First-principles data

PBEsol on HSE06 geometries run on monoclinic HfO2 in P21/c, C on O's site next to Ta on Hf's site, charge 0, spin 1/2, on the O site with 4 Hf at a mean 2.20 Å, about C1 symmetry, nucleus: Hf with 6 O at 2.03 to 2.25 Å and 1 C at 2.34 Å, 2.34 Å from the atom with the most spin (remark: this charge is never the stable one) finished: Voronoi atomic spin population ρ = 0.068 electrons